Calculated properties

## low-density non-crystalline InGaZnO$_4$ (mass density 4.75 g/cm³), Zn atom (bonded to 3 O at 1.84 to 1.91 Å), non-defective cell, melt-quench realization 3
HSE06 on r²SCAN geometries results
remark: such values missed their lab check; a learned potential made the glass
⁶⁷Zn C_Q: 52.4 MHz